Computed values

- DyCoSi (P4/nmm): HSE06 magnetic moment per atom 1.8 μB per atom
- Sr3FeCu2O6 (C2/m), at the lattice parameters of Ca3FeCu2O6: PBEsol magnetic moment per atom 0.3 μB per atom